DFT results

With HSE06, we obtain for delafossite PdCoO2 in R-3m (+0.5% uniaxial strain along [0001]) a density of states within about 0.2 eV of the Fermi energy of 0.078 states/eV per atom, an elastic strain energy of 0.455 meV atom⁻¹ and a uniaxial stress σ (positive in tension) of 2.865 GPa.
Calculations on Ta2CSe2 in R-3m with HSE06+D3(BJ) yield a density of states within about 0.2 eV of the Fermi energy of 0.174 states/eV per atom.
Calculations on Ta₂Ti₂GeSi in #99 with WC yield a density of states within about 0.2 eV of the Fermi energy of 0.588 states/eV per atom.
Calculations on Cu₃Ge in #221 with PBEsol yield a density of states within about 0.2 eV of the Fermi energy of 0.317 states/eV per atom, an average band velocity magnitude at EF of 9.692 10⁵ m/s, an isotropic shear modulus μ (Hill approximation) of 50.89 GPa, an E_VRH of 137.4 GPa, a c11 of 203.8 GPa and a c12 of 126.5 GPa.
With optB88-vdW, we obtain for NbPd₆Sn in #123 a density of states within about 0.2 eV of the Fermi energy of 0.628 states/eV per atom.
With HSE06, we obtain for TaSb₂ in #139 a density of states within about 0.2 eV of the Fermi energy of 0.407 states/eV per atom.
Calculations on MoCo₂B₄ in #71 with optB88-vdW yield a density of states within about 0.2 eV of the Fermi energy of 0.282 states/eV per atom.
Calculations on Ga₃AsS₂ in #71 with LDA yield a density of states within about 0.2 eV of the Fermi energy of 0.258 states/eV per atom.